## alpha-Al2O3, substitutional cobalt on the aluminum site (Co_{Al}), charge +1, spin 1/2, about C3 symmetry, nucleus: Al with 6 O at 1.84 to 1.98 Å, 2.8 Å from the atom with the most spin, mean of 3 alike
PBEsol on HSE06 geometries results
remark: the isotropic part lacks core polarization
a_iso(²⁷Al): 3.83 MHz
²⁷Al dipolar hyperfine coupling b (A∥ = a_iso + 2b): 1.13 MHz

## AlN, substitutional cobalt on the aluminum site (Co_{Al}), charge -1, spin 3/2, about C3v symmetry, nucleus: Al with 4 N at 1.84 to 1.91 Å, 3.11 Å from the atom with the most spin, mean of 6 alike
PBEsol on HSE06 geometries results
remark: the isotropic part lacks core polarization
a_iso(²⁷Al): 1.86 MHz
²⁷Al dipolar hyperfine coupling b (A∥ = a_iso + 2b): 0.53 MHz